Simulation summary

tantalum disulfide, sheet, two layers, turned 180°, S over Ta; LDA (VWN); near-Fermi-level density of states (DOS, window half-width ≈ 0.2 eV): 0.755 states/eV per atom
NbS2, sheet, two layers, parallel, S over a deeper S; PBE; near-Fermi-level density of states (DOS, window half-width ≈ 0.2 eV): 0.575 states/eV per atom
tantalum diselenide, sheet, two layers, turned 180°, Se over Ta; MS2; near-Fermi-level density of states (DOS, window half-width ≈ 0.2 eV): 0.790 states/eV per atom
TiS2, sheet, two layers, turned 180°, S over Ti; LDA (VWN) (remark: doubtful); near-Fermi-level density of states (DOS, window half-width ≈ 0.2 eV): 0.169 states/eV per atom